{"compound": "MgSn5O6 (magnesium tin oxide)", "space_group": "Pm, no. 6", "system": "at 5 GPa", "method": "TPSS", "average electron effective mass [m0]": 0.48}
{"compound": "rock-salt NaBr", "space_group": "Fm-3m", "system": "-1.2% biaxial strain in the (001) plane", "method": "PBEsol", "average electron effective mass [m0]": 0.31}